Calculated properties

With HSE06, we obtain for a (1 1 1) slab of cubic ScRhZn₄ (F4̄3m) (outermost layer Sc, subsurface Zn, from the bulk band edges) an IP of 3.35 eV. Calculations on a (1 1 0) slab of monoclinic ordered AgAlTe₁.₅S₀.₅ (C2) (outermost layer Ag, subsurface Te, from the bulk band edges) with HSE06 yield an electron affinity of 3.50 eV. With r2SCAN with HSE06 band edges, we obtain for a vanadium dopant on a copper site in orthorhombic BaCu₆Ge₂S₈ (Pbcm) (site multiplicity 8, Wyckoff letter e, coordinates 0.05 0.0 0.63) (remark: further charges may be stable) a (+/2+) defect level above the top of the valence band of 0.50 eV, a (+/2+) defect level below the bottom of the conduction band of 1.59 eV, a (-/+) defect level above the top of the valence band of 1.70 eV, a (-/+) defect level below the bottom of the conduction band of 0.39 eV, a (2-/-) defect level above the top of the valence band of 2.07 eV and a (2-/-) defect level below the bottom of the conduction band of 0.02 eV. Calculations on the sulfur self-interstitial (Sᵢ) in 10H-ZnS (P6₃mc) with r2SCAN with HSE06 band edges yield a 300 K emission peak width (FWHM) for capture of a CBM electron by the +1 charge state of 0.39 eV. Calculations on a (1 3 0) slab of orthorhombic SrCaZnSbAs (Cmc2₁) (outermost layer Ca, subsurface Zn, from the bulk band edges) with HSE06 yield an IP of 3.27 eV. With DD-RSH-CAM, we obtain for S vacancy in C15H13ClN2O2S (P-1) a (0/+) defect level above the top of the valence band of 0.41 eV and a (0/+) defect level below the bottom of the conduction band of 4.10 eV. Calculations on the oxygen self-interstitial (Oᵢ) in xenotime TbPO₄ with r2SCAN with HSE06 band edges yield a number of unpaired electrons per defect of charge +1 of 1, a number of unpaired electrons per defect of charge 0 of 0.00, a number of unpaired electrons per defect of charge -1 of 1 and a number of unpaired electrons per defect of charge -2 of 0.00. Calculations on a vacancy on the lead sublattice (VPb) in rhombohedral PbSnTe₂ (R3̄m) (at the chemical potential limit most favorable to the defect) with r2SCAN+rVV10 with HSE06 band edges yield a ΔHf (EF = E_VBM + Eg/2) of -0.39 eV.